Task: estimate the HSE06 result for As2MgO6 (C2/m).
Answer: calculated band gap 4.10 eV

Q: What does HSE06 give for GeSc2SeTe3 (Imm2)?
A: The calculated band gap is 0.95 eV.